When Al4 Cr1 Hf1 [Pmma, no. 51] is calculated with r²SCAN, the mean atoms-in-molecules (AIM) basin volume for Hf is 17.5 Å^3, the mean atoms-in-molecules (AIM) basin volume for Cr is 25.6 Å^3 and the mean atoms-in-molecules (AIM) basin volume for Al is 14.1 Å^3.
When K4 O5 Se2 V2 [C2/m, no. 12] is calculated with r²SCAN, the mean atoms-in-molecules (AIM) basin volume for K is 21.2 Å^3, the mean atoms-in-molecules (AIM) basin volume for V is 8.6 Å^3, the mean atoms-in-molecules (AIM) basin volume for O is 19.6 Å^3 and the mean atoms-in-molecules (AIM) basin volume for Se is 41.9 Å^3.